DFT results

Q: What does PBE give for ReMn3H2 (P-3m1)?
A: The maximum local magnetic moment is 0.17 μB, the Js is 0.00 T, the magnitude of the spin polarization at the Fermi level is 0.0 % and the E(lowest non-FM order) − E(FM) is 0.0 meV per magnetic atom.

In experiments on MnPd (CuAuI type, P4/mmm), the ordered moment is 4.4 μB (for Mn, 298 K, neutron diffraction).
Task: estimate the r²SCAN result for L10 MnPd (P4/mmm).
Answer: maximum local magnetic moment 4.12 μB, Js 0.00 T, magnitude of the spin polarization at the Fermi level 0.0 % and E(lowest non-FM order) − E(FM) -162 meV per magnetic atom

Q: What does r²SCAN give for CuO16Pt11 (#121) (remark: the magnetic order is undecided)?
A: The maximum local magnetic moment is 0.08 μB, the Js is 0.01 T, the magnitude of the spin polarization at the Fermi level is 5 % and the E(lowest non-FM order) − E(FM) is 0.0 meV per magnetic atom.

Q: What does r²SCAN give for Cr3CsO8 (#164)?
A: The maximum local magnetic moment is 2.20 μB, the Js is 0.00 T and the E(lowest non-FM order) − E(FM) is -20 meV per magnetic atom.

Q: What does r²SCAN+U give for FFe3NiO5 (#14)?
A: The maximum local magnetic moment is 3.87 μB, the Js is 0.00 T and the E(lowest non-FM order) − E(FM) is -194 meV per magnetic atom.

Task: estimate the r²SCAN result for NaTcO(AsO4) (Pnma).
Answer: maximum local magnetic moment 1.48 μB, Js 0.00 T and E(lowest non-FM order) − E(FM) -166 meV per magnetic atom

Task: estimate the r²SCAN result for AcNaO6Re2 (#63).
Answer: maximum local magnetic moment 1.18 μB and Js 0.00 T

Q: What does r²SCAN+U+rVV10 give for Cl8FeOs (#3)?
A: The maximum local magnetic moment is 3.88 μB, the Js is 0.00 T and the E(lowest non-FM order) − E(FM) is -32 meV per magnetic atom.

Q: What does r²SCAN give for CoNSr (#131)?
A: The maximum local magnetic moment is 1.44 μB, the Js is 0.00 T, the magnitude of the spin polarization at the Fermi level is 0.0 % and the E(lowest non-FM order) − E(FM) is -303 meV per magnetic atom.

Task: estimate the PBEsol result for B4MnW3 (#44).
Answer: maximum local magnetic moment 1.68 μB, Js 0.00 T, magnitude of the spin polarization at the Fermi level 0.0 % and E(lowest non-FM order) − E(FM) -20 meV per magnetic atom

Q: What does r²SCAN give for Fe4HfLu (#216)?
A: The maximum local magnetic moment is 2.49 μB, the Js is 0.93 T, the magnitude of the spin polarization at the Fermi level is 21 % and the E(lowest non-FM order) − E(FM) is 162 meV per magnetic atom.

Q: What does r²SCAN give for FFeH2O2 (#9)?
A: The maximum local magnetic moment is 3.91 μB, the Js is 0.00 T and the E(lowest non-FM order) − E(FM) is -196 meV per magnetic atom.

Task: estimate the r²SCAN result for B2BaEu2O6 (#5).
Answer: maximum local magnetic moment 6.69 μB, Js 0.95 T and E(lowest non-FM order) − E(FM) 2 meV per magnetic atom

Task: estimate the r²SCAN result for Fe5Se6 (#21).
Answer: maximum local magnetic moment 3.33 μB, Js 0.18 T and E(lowest non-FM order) − E(FM) -420 meV per magnetic atom

Task: estimate the r²SCAN result for Mn3O4Sr (#121).
Answer: maximum local magnetic moment 3.93 μB, Js 0.00 T and E(lowest non-FM order) − E(FM) -167 meV per magnetic atom

Q: What does r²SCAN+U give for CrO4Ta (#109)?
A: The maximum local magnetic moment is 2.44 μB, the Js is 0.00 T and the E(lowest non-FM order) − E(FM) is -1 meV per magnetic atom.

Q: What does r²SCAN give for CoCrO6Sm2 (#11) (remark: 4f moments left out)?
A: The maximum local magnetic moment is 2.31 μB, the Js is 0.00 T and the E(lowest non-FM order) − E(FM) is -21 meV per magnetic atom.

Experiment gives CrS (monoclinic, C2/c) an ordered moment of 3.4 μB (for Cr, neutron diffraction).
Q: What does r²SCAN give for zinc blende CrS (remark: the magnetic order is undecided)?
A: The maximum local magnetic moment is 3.33 μB, the Js is 0.00 T, the magnitude of the spin polarization at the Fermi level is 0.0 % and the E(lowest non-FM order) − E(FM) is 0.0 meV per magnetic atom.

Task: estimate the r²SCAN result for Li3Fe4P4 (P4mm).
Answer: maximum local magnetic moment 2.35 μB, Js 0.00 T, magnitude of the spin polarization at the Fermi level 0.0 % and E(lowest non-FM order) − E(FM) -143 meV per magnetic atom

Q: What does r²SCAN give for K2O6OsTa (#225)?
A: The maximum local magnetic moment is 1.16 μB, the Js is 0.00 T and the E(lowest non-FM order) − E(FM) is -203 meV per magnetic atom.

Task: estimate the r²SCAN+D4 result for Pt3V2 (#12).
Answer: maximum local magnetic moment 1.53 μB, Js 0.00 T and magnitude of the spin polarization at the Fermi level 0.0 %

Task: estimate the r²SCAN result for CaCoHP (#129) (remark: the magnetic order is undecided).
Answer: maximum local magnetic moment 0.49 μB, Js 0.09 T, magnitude of the spin polarization at the Fermi level 37 % and E(lowest non-FM order) − E(FM) 0.0 meV per magnetic atom

Q: What does r²SCAN give for Ca3Si6Y7 (#189)?
A: The maximum local magnetic moment is 0.04 μB, the Js is 0.03 T, the magnitude of the spin polarization at the Fermi level is 3 % and the E(lowest non-FM order) − E(FM) is 14 meV per magnetic atom.

Q: What does r²SCAN+U give for Ba4Fe2O7 (#12)?
A: The maximum local magnetic moment is 3.73 μB, the Js is 0.00 T and the E(lowest non-FM order) − E(FM) is -206 meV per magnetic atom.

Q: What does r²SCAN give for O6Os2Pb (#62)?
A: The maximum local magnetic moment is 0.94 μB, the Js is 0.00 T and the E(lowest non-FM order) − E(FM) is -192 meV per magnetic atom.

Task: estimate the r²SCAN+rVV10 result for AgF4K2 (#14) (remark: the magnetic order is undecided).
Answer: maximum local magnetic moment 0.56 μB, Js 0.10 T and E(lowest non-FM order) − E(FM) 0.0 meV per magnetic atom

Q: What does PBE give for CuGdS2 (#14)?
A: The maximum local magnetic moment is 6.87 μB, the Js is 0.00 T and the E(lowest non-FM order) − E(FM) is -4 meV per magnetic atom.

Task: estimate the r²SCAN+U result for Ni3O4Pd (#221).
Answer: maximum local magnetic moment 1.68 μB, Js 0.00 T and E(lowest non-FM order) − E(FM) -89 meV per magnetic atom

Q: What does r²SCAN+U give for FeMnO6Sb (#149)?
A: The maximum local magnetic moment is 4.08 μB, the Js is 0.00 T and the E(lowest non-FM order) − E(FM) is -21.7 meV per magnetic atom.

Measurements on FeO3Y (Pnma) find a saturation magnetisation of 0.011 T (300 K, weak ferromagnet, canted sublattices).
Q: What does r²SCAN+U give for hexagonal FeO3Y (#194)?
A: The maximum local magnetic moment is 3.87 μB, the Js is 0.00 T and the E(lowest non-FM order) − E(FM) is -147 meV per magnetic atom.

Q: What does r²SCAN+U give for F5Mn2Tl (#44)?
A: The maximum local magnetic moment is 4.14 μB, the Js is 0.00 T and the E(lowest non-FM order) − E(FM) is -20 meV per magnetic atom.

Task: estimate the r²SCAN+rVV10 result for Br9Cs3W2 (#160).
Answer: maximum local magnetic moment 1.30 μB, Js 0.00 T and E(lowest non-FM order) − E(FM) -147 meV per magnetic atom